According to ωB97M-V//r2SCAN+rVV10, the reaction O-H* + Co(acac)2 → O-Co(acac)* + Hacac (first ligand exchange) on α-cristobalite SiO2(101) with 4.9 single silanols per nm² (1.63 nm² cell) (remark: r2SCAN+rVV10 missed its lab check on barriers; a structure isn't fully relaxed) has an energy of the transition state above the separated reactants of -0.99 eV.